Computed values

CaThBi<sub>2</sub>(210) slab in P4/mmm, No. 123; r2SCAN meta-GGA; surface energy σ: 0.7 J/m²
Mg<sub>2</sub>Ni<sub>3</sub>Pt(11-20) slab in R-3m, No. 166; r2SCAN meta-GGA; surface energy σ: 1.8 J/m²
TiSb in P213, (100) surface; r2SCAN meta-GGA; surface energy σ: 1.0 J/m²
ordered Hg<sub>0.5</sub>Zn<sub>0.5</sub>Te(110) slab in I-42d, No. 122; r2SCAN meta-GGA; surface energy σ: 0.2 J/m²